According to DFT-LDA, ZrTi2Pt3Si3 [P3m1, no. 156] (-2% biaxial strain parallel to (0001)) has a calculated minimum direct energy gap of 1.351 eV.